formula  symmetry  system  theory  remark  result
Hg5Se2Te3  C2  -1.5% biaxial strain in the (001) plane  SevenNet-0 (machine-learned potential)  -  atomic volume 34.2 Å^3/atom
Mg4Zn3O7  Cm  +1.5% uniaxial strain along [001]  SevenNet-l3i5 (machine-learned potential)  -  atomic volume 10.0 Å^3/atom
GaTaO4  I41/amd  -  DFT-PBEsol  without LO-TO splitting  highest Γ-point phonon frequency 923 1/cm
Pt3Pd4NiSi8  Pm  at 6 GPa  DFT-PBE  -  computed band gap 0.00 eV
SnMgS2  P4mm  at 2 GPa  rVV10  -  atomic volume 23.7 Å^3/atom
NiAl2  Fm-3m  on the lattice of AuAl2  LDA (VWN)  -  magnetization M 0.00 μ_B/atom
ScPb2SbO6  P4/mmm  -1% uniaxial strain along [110]  DFT-PBEsol  -  atomic volume 13.2 Å^3/atom
AuTaN2  R-3m  -  PET-OMat-S (machine-learned potential)  -  atomic volume 13.6 Å^3/atom